Q: What does r²SCAN+rVV10 give for the reaction Co(CO)3(NO) → Co(CO)2(NO)* + CO (neutral ligand's displacement) on SiO2(101) surface (α-cristobalite) bearing 4.9 OH/nm² as single silanols (1.63 nm² surface cell)?
A: The d(Co–O) at the TS (bond formed) is 2.25 Å, the TS bond length of the Co–C bond that is cleaved is 2.68 Å and the ν_i(TS), lower bound is 135 1/cm.

Q: What does PBE0-D3(BJ)/SMD//B3LYP-D4 give for the aqueous reaction NH2OH + SiH(SiH3)(OSiH3)2 → Si(ONH2)(SiH3)(OSiH3)2 + H2 (undissociated molecules at 1 mol/L in pure water, no explicit solvent) (remark: checked against only a few measurements)?
A: The ΔG at 25 °C is -71.4 kJ mol⁻¹.

Task: estimate the DD-r²SCAN result for the complex formed by H in an interstitial position and an In vacancy in InGaZnO4 [P2/m] (cations ordered, In site, first shell of 6 O with mean distance 2.19 Å, m_tot = 1 μB at q = +1 and 0 μB at q = 0) (remark: one charge is never the lowest (negative U); from an extrapolated curve; such barriers missed their lab check, and real ones can be far lower).
Answer: hole capture barrier E_b (classical, CCD, initial charge state q = 0) 0.05 eV

Task: estimate the PBEsol ΔSCF on r²SCAN+rVV10 geometries result for a C atom (bonded to 2 H, C and Si) of intact adsorbed (3-aminopropyl)triethoxysilane on Ru(0001)-(2×2) with 0.25 ML of O in hcp sites (areal coverage of 0.57 per square nanometer) (remark: not checked against measurements).
Answer: core-level C 1s binding-energy shift (relative to C bonded to 2 H, C and Si in gaseous APTES, after adding the adsorbate-free surface's work function) 0.55 eV

Q: What does r2SCAN meta-GGA give for an O atom (bonded to 2 In and 1 Ga; 2.80 Å from the defect) at an O vacancy (charge 0; the missing O was bonded to 1 In and 2 Ga; nearest metals Ga at 1.5 Å, Ga at 1.7 Å, In at 2.7 Å, Ga at 3.3 Å and Zn at 3.6 Å) in amorphous 3:2:1 indium-gallium-zinc oxide (remark: not checked against measurements; a learned potential made the glass; with the core hole its sign may differ)?
A: The O 1s binding energy shift in the initial-state approximation, relative to the O mean in the pristine film is 0.00 eV and the defect-induced initial-state shift in the O 1s binding energy of the same atom is -0.09 eV.

Q: What does RPBE on rescaled r²SCAN geometries give for a free-standing wire, 0.47 nm across and running along [100], of Ni2Si [Pnma] (modeled as a periodic Ni5Si3 cell of 8 atoms) (remark: functionals differ widely on its moments)?
A: The DOS at E_F is 0.996 states/(eV atom).

Task: estimate the ωB97M-V/SMD//B3LYP-D4 result for the third intermediate in the aqueous cleavage of the Si-N bond of Si(NH2)(OH)2-N(SiH3)2 (a cluster model of silicon nitride) by two HF (3 further explicit waters, etchant at 1 mol/L, its parts already together, associative path; at this point: adduct).
Answer: WBI of the Si–N bond to the leaving group 0.61, intrinsic atomic orbital (IAO) charge on the Si center 1.85 e and IAO charge on the leaving N -1.33 e

Q: What does HSE06 hybrid DFT give for W on Hf's site next to Y on Hf's site in HfZrO4 [Pc] (polar orthorhombic phase, Hf and Zr in alternate (001) planes, charge 0, spin 1/2, about C1 symmetry, nucleus: W with 7 O at 1.89 to 2.25 Å, part of the defect and with the most spin) (remark: transition-metal guests' couplings missed their lab check; the orbital term is left out, and may be large; the isotropic part lacks core polarization; in a test radical the isotropic part was over 25% off the all-electron value)?
A: The anisotropic ¹⁸³W hyperfine coupling constant b (A∥ = a + 2b) is -33.0 MHz.

Q: What does DD-PBE0 on HSE06 geometries give for substitutional Cu in Ge-I (at the measured lattice, charge -1, spin 1, about C3v symmetry, nucleus: Ge with 4 Ge at 2.45 to 2.46 Å, 6.15 Å from the atom with the most spin, mean of 6 alike) (remark: the ground state is unsure; probably depends on the cell's size; sensitive to the k-mesh)?
A: The Voronoi spin population of the atom is 0.031 electrons.

Q: What does LDA on r²SCAN+rVV10 geometries give for a shorted capacitor of wurtzite Al0.67Sc0.33N (0001) between Ti-ended TiN(111) electrodes (8 cation planes thick, ordered alloy with zigzag chains of the rarer cation, rock-salt TiN strained to fit the film, single domain, with In in place of all the outermost cations at its top interface, polarized toward the top interface) (remark: not checked against measurements; the electrode is strained by up to 5.6%; an interface reacted)?
A: The out-of-plane electric field E_film (negative if opposed to the polarization P) is 2.8 MV/cm.

Q: What does r2SCAN meta-GGA give for a Ga atom (bonded to 5 O; 3.86 Å from the defect) at an O vacancy holding two H (charge 0; as two H on metals; the missing O was bonded to 3 Ga; nearest metals Ga at 1.9 Å, Ga at 1.9 Å, Ga at 2.1 Å, Ga at 3.1 Å and Ga at 3.6 Å) in amorphous oxide of In and Ga in the atomic ratio 1:5 (remark: not checked against measurements; a learned potential made the glass; with the core hole its sign may differ)?
A: The Ga 1s binding energy shift in the initial-state approximation, relative to the Ga mean in the pristine film is -0.20 eV and the defect-induced initial-state shift in the Ga 1s binding energy of the same atom is 0.07 eV.

Q: What does LAK with a full core hole on r²SCAN geometries give for an O atom (neighbours Zn at 1.86 Å (which has 4 O), In at 2.09 Å (5 O), In at 2.09 Å (6 O)) in amorphous In-Zn oxide (In:Zn = 2:1) (defect-free, quenched sample 6, 1 eV broadening, energy scale calibrated to ZnO's measured peak) (remark: such values missed their lab check; a learned potential made the glass)?
A: The onset energy of the oxygen K-edge NEXAFS spectrum at the 0.25 Mb level is 531.19 eV, the E_centroid (O K-edge XAS, 528–548 eV) is 538.56 eV, the position of the 1st of 4 absorption peaks at the O K edge is 534.1 eV, the energy of the 2nd of 4 peaks in the O K-edge XANES is 537.9 eV, the O K-edge absorption peak energy (3rd of 4 peaks) is 540.0 eV and the position of the 4th of 4 absorption peaks at the O K edge is 544.2 eV.

Q: What does PBEsol ΔSCF on r²SCAN+rVV10 geometries give for an O atom (in C8H20N2OTa; bonded to H and Ta; accepting an H bond from O) of the adsorbed product of the step O-Ta(NtBu)(NEt2)2* + H2O → O-Ta(NtBu)(NEt2)(OH)* + HNEt2 (earlier: Ta(NtBu)(NEt2)3 binds at O-H and loses NEt2 as HNEt2) on hydroxylated (0001) surface of hexagonal La2O3 with 10.0 OH groups per nm² (areal coverage of 0.83 per square nanometer) (remark: its lab check passed, but had no case like this; one of several forms of this termination; the surface is metastable, as it has a lower form; the substrate's O line converged slowly; the product may have lower forms; a little less sure, as it converged slowly)?
A: The O 1s chemical shift referenced to the substrate's own O 1s line is 3.01 eV.

Task: estimate the r²SCAN+rVV10 result for layered hexagonal (held flat) AlN with Mg on 16.7% of the cation sites and Ti on 16.7% of the cation sites (clamped to the wurtzite phase's (0001) plane at -1% biaxial strain, one quasi-random Al32Mg8Ti8N48 cell) (remark: not checked against measurements).
Answer: relative energy with respect to the wurtzite film 327.3 meV per formula unit

Task: estimate the r²SCAN+rVV10//rev-vdW-DF2 result for Co(CO)3(NO)* + O* → Co(CO)2(NO)* + CO2* on Co(0001) (remark: this method puts whole depositions too far uphill; a ligand is bound by another atom than usual).
Answer: reaction energy relative to isolated adsorbed species, without coadsorbate interactions 0.79 eV

Task: estimate the transition-state theory on rev-vdW-DF2//r²SCAN+rVV10 result for the reaction 2 N (adatoms) → N2(g) (desorption of a group V dimer) at two adatoms in neighbouring hollows (bare N and bare N) on clean GaN(0001) with N adatoms, strained by −1.5% in its plane (not counting the cost of moving one adatom there from the 2×2 pattern, 1.02 nm² cell) (remark: not checked against measurements; a spin crossing wasn't calculated; a structure isn't fully relaxed; its electronic state is in doubt; the forward barrier counts from a state in which a bond has already changed; the path was followed in a higher electronic state).
Answer: base-10 logarithm of the rate constant (s⁻¹) at 700 °C, with an intermediate as the initial state -0.2, base-10 logarithm of the rate constant (s⁻¹) at 900 °C, with an intermediate as the initial state 2.2 and base-10 logarithm of the rate constant (s⁻¹) at 1100 °C, with an intermediate as the initial state 4.0